- ZrTiIr6 [Fm-3m]: DFT-HSE06 DOS within ~0.2 eV of E$_F$ 0.495 states/eV per atom
- Hf$_3$RuC$_2$N$_2$ [R-3m]: DFT-PBEsol (remark: doubtful: the k-mesh, or the interpolation on it, may be too coarse) DOS within ~0.2 eV of E$_F$ 0.306 states/eV per atom
- PtGa [Pm-3m], keeping the PtAl lattice: DFT-HSE06 DOS within ~0.2 eV of E$_F$ 0.307 states/eV per atom, avg. Fermi velocity v$_F$ 11.39 10⁵ m/s
- tetragonal ReNiZn₄Cd₂ [#123]: WC DOS within ~0.2 eV of E$_F$ 0.413 states/eV per atom
- Ta$_4$IrCu$_3$ [Pmmm], +1.5% axial strain in the [010] direction: rev-vdW-DF2 DOS within ~0.2 eV of E$_F$ 0.748 states/eV per atom
- PdIn$_2$ [I4/mcm]: TM (remark: doubtful) DOS within ~0.2 eV of E$_F$ 0.367 states/eV per atom
- Au$_3$Cu [Pmmn]: DFT-r2SCAN DOS within ~0.2 eV of E$_F$ 0.289 states/eV per atom
- Co$_6$SiSb [P4/mmm]: DFT (LDA) DOS within ~0.2 eV of E$_F$ 1.456 states/eV per atom, spin polarisation near the Fermi level -30.22 %, maximum spin magnetic moment on a single atom 0.510 μ_B, magnetocrystalline anisotropy energy (MAE, easy axis positive) 0.016 meV per atom, magnetocrystalline anisotropy energy density (positive for an easy axis) 0.224 MJ/m³, atomic orbital magnetic moment (most magnetic element) 0.016 μ_B
- Nb$_2$PtNi$_3$ [Pmm2]: WC DOS within ~0.2 eV of E$_F$ 0.712 states/eV per atom
- Mn$_4$GaC$_2$As [P-6m2], at 4.5 GPa: DFT (LDA) DOS within ~0.2 eV of E$_F$ 0.825 states/eV per atom, spin polarisation near the Fermi level -4.96 %, maximum spin magnetic moment on a single atom 1.325 μ_B
- FeNi$_4$Zn$_2$Sn [P4/mmm], keeping the FeIr$_4$Zn$_2$Sn lattice: DFT-r2SCAN DOS within ~0.2 eV of E$_F$ 0.831 states/eV per atom, spin polarisation near the Fermi level -52.34 %, maximum spin magnetic moment on a single atom 3.375 μ_B
- TiOCl [Pmmn], -0.75% uniaxial strain along [010]: rev-vdW-DF2 (remark: doubtful: the average over energy may be far from the value at the Fermi level itself, and can even change the other way) DOS within ~0.2 eV of E$_F$ 0.514 states/eV per atom
- Ti$_5$Al$_3$ [Cmmm]: rSCAN DOS within ~0.2 eV of E$_F$ 0.790 states/eV per atom
- NpRh2Ge2 [I4/mmm], +1.5% biaxial strain in the (110) plane: AM05 DOS within ~0.2 eV of E$_F$ 2.119 states/eV per atom, spin polarisation near the Fermi level 78.83 %, maximum spin magnetic moment on a single atom 3.757 μ_B
- CaPdSn$_2$ [Cmcm], keeping the BaPdSn$_2$ lattice: DFT-PBEsol DOS within ~0.2 eV of E$_F$ 0.492 states/eV per atom
- CuAl6Sb2 [P-62m]: DFT-r2SCAN (remark: doubtful) DOS within ~0.2 eV of E$_F$ 0.395 states/eV per atom